At the r2SCAN+rVV10 with HSE06 band edges level, P4/n SrBr2(110) on R-3m RbSmSe2(0001) (remark: 4f levels left out) shows a valence band offset ΔEv (positive if lower in the substrate) of -2.06 eV and a conduction band offset ΔEc (positive if lower in the substrate) of 0.94 eV.
At the r2SCAN+rVV10 with HSE06 band edges level, the Ga2AsP(100) [P-4m2] [zincblende (110)]/Ca3PN(110) [Pm-3m] interface shows a valence band offset ΔEv (positive if lower in the substrate) of -1.04 eV and a conduction band offset ΔEc (positive if lower in the substrate) of -0.90 eV.